Computed values

At the transition-state theory on rev-vdW-DF2//r2SCAN+rVV10 level, the reaction HfCp(NMe2)3 → C11H22HfN3* + H* (by C-H scission; HfCp(NMe2)3 = (cyclopentadienyl)tris(dimethylamido)hafnium) at a full inhibitor layer of octylphosphonic acid (bound by OctPO3H2 → PC8H18O3* + ½ H2; 5.4 per nm²) on bare W(110) slab (A = 1.48 nm², P = 10 Pa) (remark: not checked against measurements; a surface atom is drawn up, over an unknown barrier; from a constrained structure, not a true saddle; the final products' energy is unknown; with estimated vibrations) shows a log10 of the net rate per site in s⁻¹ at 150 °C, ignoring competing reactions of -136.5, a log10 of the net rate per site in s⁻¹ at 250 °C, ignoring competing reactions of -111.8 and a log10 of the net rate per site in s⁻¹ at 350 °C, ignoring competing reactions of -94.9.

According to transition-state theory on optB88-vdW//r2SCAN+rVV10, the reaction PH2(tBu) → C4H10P* + H* (by P-H scission, with the H going to the surface's O; PH2(tBu) = (tert-butyl)phosphine) on amorphous Al2O3 with 7.2 OH per nm² (1.11 nm² cell, gas at 10 Pa) (remark: r2SCAN+rVV10 missed its lab check on sticking probabilities; a lower path may exist; one patch of a glass that a learned potential made; the product can fall back, so it assumes a further step that takes 1 s; the slab has a lower form) has a log10 of the net rate per site in s⁻¹ at 150 °C, ignoring competing reactions of -16.4, a log10 of the net rate per site in s⁻¹ at 250 °C, ignoring competing reactions of -15.8, a log10 of the net rate per site in s⁻¹ at 350 °C, ignoring competing reactions of -15.4 and a log10 of the net rate per site in s⁻¹ at 450 °C, ignoring competing reactions of -15.0.

According to transition-state theory on optB88-vdW//r2SCAN+rVV10, the reaction N-H* + MoCl5 → N-MoCl4* + HCl at a full inhibitor layer of 1,2-ethanedithiol (bound by ethanedithiol + NH2* → C2H5S2* + NH3; 3.4 per nm²), less one molecule per cell, on a-Si₃N₄ with 4.3 NH₂/nm² and 4.3 NH/nm² (A = 1.16 nm², P = 10 Pa) (remark: not checked against measurements; an unconfirmed saddle; its edge-sharing tetrahedra may be unusually reactive; one patch of a glass that a learned potential made; the reference layer relaxed to a lower form; the separated products may be too high; the slab has a lower form; with estimated vibrations) has a log10 of the net rate per site in s⁻¹ at 250 °C, ignoring competing reactions of -1.1, a log10 of the net rate per site in s⁻¹ at 400 °C, ignoring competing reactions of -1.2 and a log10 of the net rate per site in s⁻¹ at 550 °C, ignoring competing reactions of -1.3.

At the transition-state theory on rev-vdW-DF2//r2SCAN+rVV10 level, the reaction Ru(chd)(CO)3 → Ru(chd)(CO)2* + CO* (Ru(chd)(CO)3 = tricarbonyl(1,3-cyclohexadiene)ruthenium) at a full inhibitor layer of aniline (bound by aniline → C6H6N* + ½ H2; 1.9 per nm²) on bare Ru(0001) (1.57 nm² cell, gas at 10 Pa) (remark: not checked against measurements; from a constrained structure, not a true saddle; with estimated vibrations) shows a log10 of the net rate per site in s⁻¹ at 150 °C, ignoring competing reactions of 4.2, a log10 of the net rate per site in s⁻¹ at 250 °C, ignoring competing reactions of 4.2 and a log10 of the net rate per site in s⁻¹ at 350 °C, ignoring competing reactions of 4.1.

At the transition-state theory on rev-vdW-DF2//r2SCAN+rVV10 level, the reaction [C6H4S]H* + RuO4 → [C6H4S]ORuO2(OH)* at a full inhibitor layer of benzenethiol (bound by PhSH → C6H5S* + ½ H2; 5.4 per nm²) on bare Cu(111) slab (A = 1.48 nm², P = 10 Pa) (remark: not checked against measurements; the adsorbed precursor is ionized, so this holds only at about one per cell; with estimated vibrations) shows a log10 of the net rate per site in s⁻¹ at 150 °C, ignoring competing reactions of -1.4, a log10 of the net rate per site in s⁻¹ at 250 °C, ignoring competing reactions of -1.1 and a log10 of the net rate per site in s⁻¹ at 350 °C, ignoring competing reactions of -1.7.

According to transition-state theory on optB88-vdW//r2SCAN+rVV10, the reaction [C5H7O2]* + WCl5 → Cl* + [C5H7O2]WCl4* at a full inhibitor layer of acetylacetone (enol) (bound by Hacac → C5H7O2* + ½ H2; 3.4 per nm²) on clean TiN(100) (A = 1.78 nm², P = 10 Pa) (remark: not checked against measurements; each molecule is taken to wait as the bound ion; other bonds change too; the adsorbed precursor is ionized, so this holds only at about one per cell; the product can fall back, so it assumes a further step that takes 1 s; with estimated vibrations) has a log10 of the net rate per site in s⁻¹ at 250 °C, ignoring competing reactions of -11.0, a log10 of the net rate per site in s⁻¹ at 400 °C, ignoring competing reactions of -7.9 and a log10 of the net rate per site in s⁻¹ at 550 °C, ignoring competing reactions of -8.4.

At the transition-state theory on rev-vdW-DF2//r2SCAN+rVV10 level, the reaction C4H10O3P* + H2O → BuPO3H2 + OH* at a full inhibitor layer of butylphosphonic acid (bound by BuPO3H2 + OH* → PC4H10O3* + H2O; 0.7 per nm²) on methyl-functionalized amorphous SiO₂ (model of SiOCH) with 2.8 Si-CH₃/nm² and 1.4 OH/nm² (A = 1.45 nm², P = 10 Pa) (remark: r2SCAN+rVV10 missed its lab check on layers' densities and losses; one patch of a glass that a learned potential made; the adsorbed product is no minimum; the products lie above the transition state; the saddle covers only an earlier part of the step; the slab may have a lower form) shows a log10 of the net rate per site in s⁻¹ at 150 °C, ignoring competing reactions of -1.2, a log10 of the net rate per site in s⁻¹ at 250 °C, ignoring competing reactions of -0.9, a log10 of the net rate per site in s⁻¹ at 350 °C, ignoring competing reactions of -0.6 and a log10 of the net rate per site in s⁻¹ at 450 °C, ignoring competing reactions of -0.4.

According to transition-state theory on optB88-vdW//r2SCAN+rVV10, the reaction MoO2Cl2 → MoO2Cl* + Cl* at a full inhibitor layer of CF3COOH (bound by CF3COOH → C2OF3* + O* + ½ H2; 3.9 per nm²), less one molecule per cell, on bare Mo(110) slab (A = 1.54 nm², P = 10 Pa) (remark: not checked against measurements; no saddle was found; the product can fall back, so it assumes a further step that takes 1 s; the products lie above the transition state; with estimated vibrations) has a log10 of the net rate per site in s⁻¹ at 250 °C, ignoring competing reactions of -4.6, a log10 of the net rate per site in s⁻¹ at 400 °C, ignoring competing reactions of -4.0 and a log10 of the net rate per site in s⁻¹ at 550 °C, ignoring competing reactions of -5.6.

According to transition-state theory on HSE06-D3(BJ)//r2SCAN+rVV10, the reaction Ru(tmm)(CO)3 → Ru(tmm)(CO)2* + CO (Ru(tmm)(CO)3 = tricarbonyl(trimethylenemethane)ruthenium) at a full inhibitor layer of acetylacetone (enol) (bound by Hacac + OH* → C5H7O2* + H2O; 3.3 per nm²) on amorphous HfO2 with 6.7 OH per nm² (1.19 nm² cell, gas at 10 Pa) (remark: not checked against measurements; from a constrained structure, not a true saddle; one patch of a glass that a learned potential made; the final products' energy is unknown; with estimated vibrations) has a log10 of the net rate per site in s⁻¹ at 150 °C, ignoring competing reactions of -45.5, a log10 of the net rate per site in s⁻¹ at 250 °C, ignoring competing reactions of -36.9 and a log10 of the net rate per site in s⁻¹ at 350 °C, ignoring competing reactions of -31.0.

At the transition-state theory on r2SCAN+rVV10 level, the reaction O-H* + HfCl4 → O-HfCl3* + HCl at a full inhibitor layer of butanethiol (bound by BuSH + OH* → C4H9S* + H2O; 2.7 per nm²) on amorphous TiO2 with 4.1 OH per nm² (1.46 nm² cell, gas at 10 Pa) (remark: not checked against measurements; an unconfirmed saddle; one patch of a glass that a learned potential made; with estimated vibrations) shows a log10 of the net rate per site in s⁻¹ at 150 °C, ignoring competing reactions of -2.0, a log10 of the net rate per site in s⁻¹ at 250 °C, ignoring competing reactions of 1.4 and a log10 of the net rate per site in s⁻¹ at 350 °C, ignoring competing reactions of 3.5.

According to transition-state theory on r2SCAN+rVV10, the reaction SiMe2(NMe2)2 → SiMe2(NMe2)* + NMe2* (SiMe2(NMe2)2 = bis(dimethylamino)dimethylsilane) on amorphous WO3 with 4.1 OH per nm² (a model of tungsten's native oxide) (1.46 nm² cell, gas at 10 Pa) (remark: this method missed its lab check on sticking probabilities; one patch of a glass that a learned potential made; the product can fall back, so it assumes a further step that takes 1 s; with estimated vibrations) has a log10 of the net rate per site in s⁻¹ at 150 °C, ignoring competing reactions of 1.6, a log10 of the net rate per site in s⁻¹ at 250 °C, ignoring competing reactions of -1.5, a log10 of the net rate per site in s⁻¹ at 350 °C, ignoring competing reactions of -3.9 and a log10 of the net rate per site in s⁻¹ at 450 °C, ignoring competing reactions of -5.7.